First-principles data

Hf3Rh2CuAl3 [P-62m] by DFT (r2SCAN) (remark: metallic, and in good metals electrons carry most of the heat) => bulk over shear modulus 2.08, longitudinal sound speed 5.15 km/s, transverse sound speed 2.79 km/s, mean sound speed 3.11 km/s, Debye temperature 363 K, minimum lattice thermal conductivity 0.92 W/(m K)